r2SCAN meta-GGA predicts that Ti3VC4 (R-3m) (partner: Cu(001)) has a W<sub>adh</sub> with Cu(001) (DFT, r²SCAN) of 1.86 J m⁻², a wetting ratio with the copper (001) surface calculated using the r²SCAN meta-GGA of 0.532 and a r²SCAN-calculated excess energy per unit area of the interface with Cu(001) of 1.47 J m⁻².

r²SCAN+rVV10 with HSE06 band edges predicts that a bilayer with MoTeS on top of Mo<sub>x</sub>W<sub>1−x</sub>S<sub>2</sub> (x = 0.25) has a conduction band lineup (MoTeS measured from Mo<sub>0.25</sub>W<sub>0.75</sub>S<sub>2</sub>) of -0.795 eV.

r²SCAN+rVV10 with HSE06 band edges predicts that a bilayer with WSTe on top of ZrNI (remark: unreliable, as it has next to no gap) has a conduction band lineup (WSTe measured from ZrNI) of 1.18 eV.

r2SCAN meta-GGA gives Nb<sub>10</sub>Sn<sub>3</sub>Ge<sub>3</sub> (Fmm2) a mass density of 8.70 g/cc, an energy relative to the most stable decomposition products of 11 meV per atom, a cohesion energy of 5.73 eV per atom and a total density of states (TDOS) at E<sub>F</sub> of 0.49 per eV per atom.

r²SCAN+rVV10 with HSE06 band edges predicts that CdSe(110) [F-43m] on K<sub>2</sub>PtS<sub>2</sub>(011) [Immm] has a valence band lineup (CdSe measured from K<sub>2</sub>PtS<sub>2</sub>) of -0.646 eV and a conduction band lineup (CdSe measured from K<sub>2</sub>PtS<sub>2</sub>) of -1.66 eV.

r²SCAN+rVV10 predicts that a Cu(111) coating on tetragonal zirconia-structured HfO<sub>2</sub>(001) has an interfacial distance of 2.06 Å.

r²SCAN+rVV10 predicts that BN(0001) [P6<sub>3</sub>/mmc] grown on YOF(0001) [R-3m] has an ideal work of separation (W<sub>sep</sub>) of 0.313 J m⁻², a shortest nearest-neighbor distance across the interface of 2.84 Å and an interface dipole potential of -0.169 eV.

r²SCAN+rVV10 gives Fm-3m Al(100) on I-42d MgSiAs2(101) a shortest nearest-neighbor distance across the interface of 2.43 Å and an interface dipole potential of -0.0234 eV.

r²SCAN+rVV10 predicts that Ir(110) [Fm-3m] grown on KAuO<sub>2</sub>(001) [Pmmm], fit 4 (remark: this method failed a lab check: work of separation) has an ideal work of separation (W<sub>sep</sub>) of 0.471 J m⁻².

r²SCAN+rVV10 with HSE06 band edges predicts that a bilayer with MoSeS on top of PtSSe has a conduction band lineup (MoSeS measured from PtSSe) of -0.425 eV.

r²SCAN+rVV10 with HSE06 band edges predicts that F-43m AgI(111)B on R-3c Al2O3(0001) has a valence band lineup (AgI measured from Al<sub>2</sub>O<sub>3</sub>) of 0.844 eV and a conduction band lineup (AgI measured from Al<sub>2</sub>O<sub>3</sub>) of -5.08 eV.

r²SCAN+rVV10 predicts that WTe<sub>2</sub>(001) [Pmn2<sub>1</sub>] grown on InSe(0001) [R3m] (remark: this method failed a lab check: work of separation) has an ideal work of separation (W<sub>sep</sub>) of 0.259 J m⁻².

r2SCAN meta-GGA gives SrGaGe (P6<sub>3</sub>/mmc) a mass density of 5.11 g/cc, an energy relative to the most stable decomposition products of -11 meV per atom, a cohesion energy of 3.47 eV per atom and a total density of states (TDOS) at E<sub>F</sub> of 0.33 per eV per atom.

r²SCAN+rVV10 predicts that PbS(100) [Fm-3m] grown on PbTe(100) [Fm-3m] has an ideal work of separation (W<sub>sep</sub>) of 0.452 J m⁻², a shortest nearest-neighbor distance across the interface of 3.32 Å and an interface dipole potential of -0.211 eV.

r²SCAN+rVV10 gives Ca<sub>3</sub>BN<sub>3</sub>(110) [P4/mmm] grown on SiO<sub>2</sub>(10-10) [P3<sub>2</sub>21] a shortest nearest-neighbor distance across the interface of 1.69 Å.

r2SCAN meta-GGA gives the (10-1) surface of LiBaAlF6 (P21/c) (remark: perhaps lowered by a distortion) a surface energy of 0.59 J m⁻².

r²SCAN+rVV10 with HSE06 band edges gives GdInO<sub>3</sub>(10-10) [P6<sub>3</sub>cm] on TbNiSb(100) [F-43m] (remark: 4f levels left out) a valence band lineup (GdInO<sub>3</sub> measured from TbNiSb) of -3.14 eV and a conduction band lineup (GdInO<sub>3</sub> measured from TbNiSb) of -0.0461 eV.

r²SCAN+rVV10 with HSE06 band edges predicts that DyCl<sub>3</sub>(001) [Cmcm] on SrIn<sub>2</sub>P<sub>2</sub>(0001) [P6<sub>3</sub>/mmc] (remark: 4f levels left out) has a valence band lineup (DyCl<sub>3</sub> measured from SrIn<sub>2</sub>P<sub>2</sub>) of -3.57 eV and a conduction band lineup (DyCl<sub>3</sub> measured from SrIn<sub>2</sub>P<sub>2</sub>) of 0.214 eV.

r²SCAN+rVV10 predicts that Hf(10-10) [P6<sub>3</sub>/mmc] grown on Ag<sub>2</sub>BaSnS<sub>4</sub>(001) [I222], fit 2 has a shortest nearest-neighbor distance across the interface of 2.45 Å and an interface dipole potential of -0.481 eV.

r²SCAN+rVV10 gives RuSb<sub>2</sub>(010) [Pnnm] grown on BaO(100) [Fm-3m] an ideal work of separation (W<sub>sep</sub>) of 0.411 J m⁻², a shortest nearest-neighbor distance across the interface of 3.66 Å and an interface dipole potential of 1.46 eV.

r²SCAN+rVV10 gives AlInP<sub>2</sub>(112) [P-4m2] [zincblende (110)] grown on SrTa<sub>2</sub>O<sub>6</sub>(100) [Pnma] an ideal work of separation (W<sub>sep</sub>) of 1.23 J m⁻², a shortest nearest-neighbor distance across the interface of 1.85 Å and an interface dipole potential of 1.99 eV.

r2SCAN meta-GGA predicts that ScAlSi (Cmcm) has a compression modulus of 104 GPa.

r²SCAN+rVV10 with HSE06 band edges predicts that MgO(100) [Fm-3m] on InSe(0001) [P-6m2] has a valence band lineup (MgO measured from InSe) of -0.539 eV and a conduction band lineup (MgO measured from InSe) of 5.05 eV.

r2SCAN meta-GGA gives Mg<sub>3</sub>Co<sub>2</sub>Ga<sub>7</sub> (C2/c) a compression modulus of 84 GPa.

r²SCAN+rVV10 gives BaF<sub>2</sub>(111) [Fm-3m] grown on TaON(100) [P2<sub>1</sub>/c] an ideal work of separation (W<sub>sep</sub>) of 1.19 J m⁻², a shortest nearest-neighbor distance across the interface of 2.06 Å and an interface dipole potential of -1.82 eV.

r²SCAN+rVV10 predicts that Ag(100) [Fm-3m] grown on Cu<sub>2</sub>ZnSnSe<sub>4</sub>(100) [I-4] has a shortest nearest-neighbor distance across the interface of 2.63 Å and an interface dipole potential of -0.256 eV.

r²SCAN+rVV10 gives ZrTe<sub>3</sub>(10-1) [P2<sub>1</sub>/m] grown on WC(10-11) [P-6m2], fit 4 an ideal work of separation (W<sub>sep</sub>) of 2.21 J m⁻², a shortest nearest-neighbor distance across the interface of 2.33 Å and a Φ(ZrTe<sub>3</sub>) − Φ(WC) of 0.441 eV.

r²SCAN+rVV10 predicts that MnAs(10-10) [P6<sub>3</sub>/mmc] grown on GaAs(100) [F-43m] has a shortest nearest-neighbor distance across the interface of 2.41 Å.

r²SCAN+rVV10 gives Cmc21 Ag5SbS4(010) on P4mm BaTiO3(210) an ideal work of separation (W<sub>sep</sub>) of 0.964 J m⁻², a shortest nearest-neighbor distance across the interface of 2.11 Å and an interface dipole potential of 2.98 eV.

r²SCAN+rVV10 gives Ba<sub>2</sub>ZrO<sub>4</sub>(001) [I4/mmm] grown on NbRuSb(110) [F-43m] an ideal work of separation (W<sub>sep</sub>) of 1.38 J m⁻², a shortest nearest-neighbor distance across the interface of 1.87 Å and an interface dipole potential of -3.82 eV.

r²SCAN+rVV10 gives InGaAs<sub>2</sub>(100) [P-4m2] [zincblende (110)] grown on InGaO<sub>3</sub>(11-20) [P6<sub>3</sub>/mmc] an ideal work of separation (W<sub>sep</sub>) of 1.08 J m⁻², a shortest nearest-neighbor distance across the interface of 2.12 Å and an interface dipole potential of 0.718 eV.

evGW0 from r²SCAN predicts that MgZn<sub>2</sub>S<sub>3</sub> (Cmc2<sub>1</sub>) has an evGW0 direct band gap of 4.60 eV.